We ran r2SCAN meta-GGA on ZnTe (F-43m) with I on 6.25% of the Te sites (1.1×10²¹ cm⁻³) (periodic array of neutral dopants, at the undoped r2SCAN+rVV10 lattice, no spin-orbit coupling) (remark: not checked against measurements) and found that its height of the Fermi level above the conduction band bottom for rigid-band doping of the pure crystal to the same free-electron density is 0.693 eV and its rigid-band density of states at the Fermi level of the undoped host at the same electron concentration is 7.2e+21 per eV per cm³.

We ran HSE06 on r2SCAN geometries on Pmc21 MgZnO2 doped with 2.6×10^21 cm^-3 Ga on Zn sites (12.5% substitution) (ordered alloy, periodic array of neutral dopants, at the undoped r2SCAN lattice, no spin-orbit coupling) (remark: not checked against measurements) and found that its Fermi energy measured from the bottom of the conduction band is 1.672 eV.

When cubic SrTiO3 (Pm-3m) with W on 3.7% of the Ti sites (6.2×10²⁰ cm⁻³) (periodic array of neutral dopants, at the undoped r2SCAN lattice, no spin-orbit coupling) is calculated with TASK on r2SCAN geometries (remark: not checked against measurements), the height of the Fermi level above the conduction band bottom for rigid-band doping of the pure crystal to the same free-electron density is 0.150 eV and the rigid-band density of states at the Fermi level of the undoped host at the same electron concentration is 1.6e+22 per eV per cm³.

We ran LAK on r2SCAN geometries on ZnTe (F-43m) with Al on 3.12% of the Zn sites (5.6×10²⁰ cm⁻³) (periodic array of neutral dopants, at the undoped r2SCAN+rVV10 lattice, no spin-orbit coupling) (remark: not checked against measurements) and found that its height of the Fermi level above the conduction band bottom for rigid-band doping of the pure crystal to the same free-electron density is 0.483 eV and its rigid-band density of states at the Fermi level of the undoped host at the same electron concentration is 4.2e+21 per eV per cm³.

We ran TASK on r2SCAN geometries on In2O3 (Ia-3) with Ce on 3.12% of the In sites (9.5×10²⁰ cm⁻³) (periodic array of neutral dopants, site beside 6 O, at the undoped r2SCAN lattice, site symmetry 2, no spin-orbit coupling) (remark: not checked against measurements; another form is close in energy, and other methods may prefer it; dopant states pin the Fermi level, so the carrier count is an estimate) and found that its height of the Fermi level above the conduction band bottom for rigid-band doping of the pure crystal to the same free-electron density is 0.607 eV and its rigid-band density of states at the Fermi level of the undoped host at the same electron concentration is 9.2e+20 per eV per cm³.

When cubic SrTiO3 (Pm-3m) with Nb on 12.5% of the Ti sites (2.1×10²¹ cm⁻³) (periodic array of neutral dopants, at the undoped r2SCAN lattice, no spin-orbit coupling) is calculated with LAK on r2SCAN geometries (remark: not checked against measurements; forms that distort the whole host were lower), the Fermi energy measured from the bottom of the conduction band is 0.259 eV.

We ran r2SCAN meta-GGA on Se-doped AlAs (F-43m, 6.8×10²⁰ cm⁻³, 3.12% of As sites substituted) (periodic array of neutral dopants, at the undoped r2SCAN lattice, no spin-orbit coupling) (remark: not checked against measurements) and found that its height of the Fermi level above the conduction band bottom for rigid-band doping of the pure crystal to the same free-electron density is 0.328 eV and its rigid-band density of states at the Fermi level of the undoped host at the same electron concentration is 3.6e+21 per eV per cm³.

When Te-doped BP (F-43m, 6.25% of P sites substituted, 2.7×10²¹ cm⁻³) (periodic array of neutral dopants, at the undoped r2SCAN lattice, no spin-orbit coupling) is calculated with TASK on r2SCAN geometries (remark: not checked against measurements), the Fermi energy measured from the bottom of the conduction band is 0.502 eV.

When Pmc21 MgZnO2 doped with 1.3×10^21 cm^-3 Ga on Mg sites (6.25% substitution) (ordered alloy, periodic array of neutral dopants, at the undoped r2SCAN lattice, no spin-orbit coupling) is calculated with TASK on r2SCAN geometries (remark: not checked against measurements), the height of the Fermi level above the conduction band bottom for rigid-band doping of the pure crystal to the same free-electron density is 1.021 eV and the rigid-band density of states at the Fermi level of the undoped host at the same electron concentration is 2.3e+21 per eV per cm³.

We ran HSE06 on r2SCAN geometries on S-doped InSb (F-43m, 4.5×10²⁰ cm⁻³, 3.12% of Sb sites substituted) (periodic array of neutral dopants, at the undoped r2SCAN+rVV10 lattice, no spin-orbit coupling) (remark: not checked against measurements) and found that its height of the Fermi level above the conduction band bottom for rigid-band doping of the pure crystal to the same free-electron density is 0.979 eV and its rigid-band density of states at the Fermi level of the undoped host at the same electron concentration is 2.5e+21 per eV per cm³.

When GaAlAs2 in the P-4m2 structure with 3.12% substitution of As by S (6.8×10²⁰ cm⁻³) (ordered alloy, periodic array of neutral dopants, at the undoped r2SCAN lattice, no spin-orbit coupling) is calculated with r2SCAN meta-GGA (remark: not checked against measurements), the height of the Fermi level above the conduction band bottom for rigid-band doping of the pure crystal to the same free-electron density is 0.440 eV and the rigid-band density of states at the Fermi level of the undoped host at the same electron concentration is 5e+21 per eV per cm³.

When ZnO:V (P63mc, [V] = 1.2×10²¹ cm⁻³, 2.78% of Zn sites) (periodic array of neutral dopants, at the undoped r2SCAN lattice, no spin-orbit coupling) is calculated with TASK on r2SCAN geometries (remark: not checked against measurements), the height of the Fermi level above the conduction band bottom for rigid-band doping of the pure crystal to the same free-electron density is 1.139 eV and the rigid-band density of states at the Fermi level of the undoped host at the same electron concentration is 2e+21 per eV per cm³.

When Te-doped GaP (F-43m, 6.25% of P sites substituted, 1.5×10²¹ cm⁻³) (periodic array of neutral dopants, at the undoped r2SCAN lattice, no spin-orbit coupling) is calculated with HSE06 on r2SCAN geometries (remark: not checked against measurements; the sampled k-points may miss some valleys), the Fermi level relative to the conduction band minimum of the undoped host at the same electron concentration with a jellium background is 0.354 eV.

When α-Ga2O3 (R-3c) with Ta on 3.12% of the Ga sites (1.3×10²¹ cm⁻³) (periodic array of neutral dopants, at the undoped r2SCAN lattice, site symmetry 1, no spin-orbit coupling) is calculated with TASK on r2SCAN geometries (remark: not checked against measurements; another form is close in energy, and other methods may prefer it; dopant states pin the Fermi level, so the carrier count is an estimate), the height of the Fermi level above the conduction band bottom for rigid-band doping of the pure crystal to the same free-electron density is 0.904 eV and the rigid-band density of states at the Fermi level of the undoped host at the same electron concentration is 1.5e+21 per eV per cm³.